ωB97X-D3(BJ) run on the reactant complex of the gas-phase reaction HfCpCl3 + Si(OH)(OSiH3)3 → Hf(OSi(OSiH3)3)Cl3 + CpH, singlet; second reactant: a molecular model of a lone silanol; surface modeled: silica finished: length of the Hf–C bond that is cleaved in the reaction = 2.46 Å, Mayer bond order of the Hf–C bond broken in the reaction = 1.93, length of the H–O bond that is cleaved in the reaction = 0.97 Å, Mayer bond order of the H–O bond broken in the reaction = 0.86, Hf–O distance (bond formed in the reaction) = 2.30 Å, Hf-O MBO (bond formed on reaction) = 0.37
ωB97X-D3(BJ) run on gaseous HfMe2, name: dimethylhafnium finished: Hf–C distance (center to ligand) = 2.171 Å, C–Hf–C angle = 127 °
ωB97X-D3(BJ) run on gas-phase reaction Hf(CH3O)3Cp + C6H5OH → Hf(OC6H5)(CH3O)3 + CpH, second reactant: a molecular model of a phenolic hydroxyl; surface modeled: an oxidised carbon mask, or a resist finished: reacting Hf-C bond length in reactant 1 = 2.51 Å, Mayer bond index for the Hf-C bond that reacts in the first reactant = 1.56, net charge on the Hf atom in reactant 1 by Hirshfeld partitioning = 0.73 e, length of the reacting H–O bond in the second reactant = 0.96 Å, H–O Mayer bond order in the second reactant (reacting bond) = 0.96
ωB97X-D3(BJ) run on gas-phase reaction HfCpCl3 + SiF(OH)(OSiH3)2 → Hf(OSiF(OSiH3)2)Cl3 + CpH, second reactant: a molecular model of a silanol beside a fluoride; surface modeled: silica finished: reacting Hf-C bond length in reactant 1 = 2.47 Å, Mayer bond index for the Hf-C bond that reacts in the first reactant = 1.82, net charge on the Hf atom in reactant 1 by Hirshfeld partitioning = 0.56 e, length of the reacting H–O bond in the second reactant = 0.96 Å, H–O Mayer bond order in the second reactant (reacting bond) = 0.93